At the r²SCAN with the RPA's correction level, Pd2Sb (space group I4/mmm) shows a mean energy of a vacancy set including the random-phase approximation correction of 1.05 eV.
At the r²SCAN with the RPA's correction level, CaPt5 (space group P6/mmm) shows a mean energy of a vacancy set including the random-phase approximation correction of 1.41 eV.
According to r²SCAN with the RPA's correction, LaPt5 (space group P6/mmm) has a mean energy of a vacancy set including the random-phase approximation correction of 1.37 eV.
At the r²SCAN with the RPA's correction level, fcc copper shows a mean energy of a vacancy set including the random-phase approximation correction of 1.22 eV.
According to r²SCAN with the RPA's correction, L12 TaCo3 (space group Pm-3m) has a mean energy of a vacancy set including the random-phase approximation correction of 2.40 eV.
At the r²SCAN with the RPA's correction level, PdZn3 (space group I4/mmm) shows a mean energy of a vacancy set including the random-phase approximation correction of 0.98 eV.
According to r²SCAN with the RPA's correction, Ir2AlGe2 (space group P-3m1) has a mean energy of a vacancy set including the random-phase approximation correction of 1.32 eV.
According to r²SCAN with the RPA's correction, MnP-type PdSi (space group Pnma) has a mean energy of a vacancy set including the random-phase approximation correction of 1.00 eV.
At the r²SCAN with the RPA's correction level, CaAu (space group Pm-3m) shows a mean energy of a vacancy set including the random-phase approximation correction of 0.93 eV.
According to r²SCAN with the RPA's correction, Al (space group Fm-3m) has a mean energy of a vacancy set including the random-phase approximation correction of 0.62 eV.
According to r²SCAN with the RPA's correction, AuHg (space group Pm-3m) has a mean energy of a vacancy set including the random-phase approximation correction of 0.07 eV.
According to r²SCAN with the RPA's correction, NiAs-type PtSb (space group P63/mmc) has a mean energy of a vacancy set including the random-phase approximation correction of 0.93 eV.
At the r²SCAN with the RPA's correction level, LaPt3Ga2 (space group P6/mmm) shows a mean energy of a vacancy set including the random-phase approximation correction of 1.12 eV.
According to r²SCAN with the RPA's correction, face-centered cubic iridium has a mean energy of a vacancy set including the random-phase approximation correction of 1.92 eV.
According to r²SCAN with the RPA's correction, PdCd (space group Pm-3m) has a mean energy of a vacancy set including the random-phase approximation correction of 1.21 eV.
At the r²SCAN with the RPA's correction level, L12 Pt3In (space group Pm-3m) shows a mean energy of a vacancy set including the random-phase approximation correction of 1.47 eV.
At the r²SCAN with the RPA's correction level, Cu3Ga (space group Pmmn) shows a mean energy of a vacancy set including the random-phase approximation correction of 0.92 eV.
At the r²SCAN with the RPA's correction level, Pd2CuIn (space group I4/mmm) shows a mean energy of a vacancy set including the random-phase approximation correction of 1.37 eV.
According to r²SCAN with the RPA's correction, SrPd3Al2 (space group P6/mmm) has a mean energy of a vacancy set including the random-phase approximation correction of 1.47 eV.
At the r²SCAN with the RPA's correction level, L12 ScAl3 (space group Pm-3m) shows a mean energy of a vacancy set including the random-phase approximation correction of 1.17 eV.
At the r²SCAN with the RPA's correction level, L12 LaPd3 (space group Pm-3m) shows a mean energy of a vacancy set including the random-phase approximation correction of 1.66 eV.
At the r²SCAN with the RPA's correction level, L12 YPd3 (space group Pm-3m) shows a mean energy of a vacancy set including the random-phase approximation correction of 1.88 eV.
At the r²SCAN with the RPA's correction level, D022 TaPd3 (space group I4/mmm) shows a mean energy of a vacancy set including the random-phase approximation correction of 2.01 eV.
At the r²SCAN with the RPA's correction level, NiCuAl (space group Cmcm) shows a mean energy of a vacancy set including the random-phase approximation correction of 1.20 eV.